First-principles data

formula & space group & system & functional & result \\
\hline
ε-bismuth oxide(110) surface & - & - & r2SCAN+rVV10 & specific surface energy 0.36 J m⁻² \\
rhombohedral tin(II) metaphosphate & R$\bar{3}$ & temperature: 300, grain: 20 & r2SCAN & largest principal value of the r2SCAN BTE lattice thermal conductivity tensor at 300 K 14.89 W/mK; lattice contribution to the thermal conductivity at 300 K (directional average, single isotope per element, r2SCAN + BTE) 14.97 W/mK; four-phonon contribution to the total scattering rate of heat-carrying phonons at 300 K (BTE, r2SCAN) 8.6 %; κ-weighted median phonon MFP (r2SCAN, BTE, 300 K) 58.4 nm; κ$_L$ along a at 300 K (BTE, r2SCAN) 14.65 W/mK; κ$_L$ along b at 300 K (r2SCAN, phonon BTE) 14.65 W/mK \\